Task: estimate the HSE06 on r²SCAN geometries result for an H atom (neighbours Ga at 1.54 Å (which has 3 O); nearest O at 2.86 and 2.86 Å) at an O vacancy holding one H (charge -1; as H on metal; the missing O was bonded to 3 In and 1 Ga; nearest metals Ga at 1.9 Å, In at 2.6 Å, In at 2.7 Å, In at 3.1 Å and Ga at 3.2 Å) in underdense amorphous InGaZnO4 of density 5.53 g/cm³ (remark: such values missed their lab check, which had only other elements; a learned potential made the glass; metals trap two of the electrons, and in HSE06 such forms are almost never as stable as charge +1; includes a lasting rearrangement of the glass).
Answer: quadrupole coupling C_Q of ²H 0.078 MHz and field-gradient asymmetry η 0.03